HfRhCuIn in F-43m by r2SCAN -> lightness in the CIE L*a*b* color space 67, CIELAB a* (+ red, − green) 5, b* -13, C* value in CIELAB color space 14
Ta5GaB2 in I4/mcm by r2SCAN -> mean Bader atomic volume of tantalum 15.0 Å³, mean Bader atomic volume of gallium 16.9 Å³, mean Bader atomic volume of boron 11.1 Å³
K2BaCdP2 in Pmc21 by r²SCAN+rVV10 -> electron effective mass m_e* along the a direction 0.14 m_0, electron effective mass along c 0.24 m_0, conduction-band effective mass along b 0.26 m_0
NaV2O4 in C2/c by r²SCAN+U -> electron band mass 4.10 m_0
Cs2Na2ThO4 in C2/m by r2SCAN -> shear modulus 20.7 GPa, modulus of elasticity in tension 53.1 GPa, Poisson's coefficient ν 0.29, density ρ 5.39 g/cm³, bulk modulus 38.1 GPa, universal anisotropy index (5G_V/G_R + K_V/K_R − 6) 2.6
Au7In2Ge2 in C2/m by r2SCAN -> ρλ product along the least favorable axis 20.4 ×10⁻¹⁶ Ω m²
TaNb3(PO4)6 in R3 by r2SCAN -> saturation magnetization 0.048 T
Mg8RhCu2 in C2/m by r2SCAN -> ρλ product along the least favorable axis 16.9 ×10⁻¹⁶ Ω m²